Formula & System & Functional & Remark & C 1s binding energy (referenced to the vacuum level of the adsorbate-free surface, calibrated to one measured line) [eV] \\
\hline
clean (110)-oriented In$_{0.5}$Ga$_{0.5}$As surface & C atom (in CH3; bonded to 3 H, and to Ga of the surface) of reacted GaMe3 (split into C2H6Ga (on As) and CH3 (on Ga)), θ = 0.69 nm⁻² & PBEsol ΔSCF on r2SCAN+rVV10 geometries & its lab check passed, but had no case like this; the alloy is an ordered stand-in; other products may be lower & 288.01 \\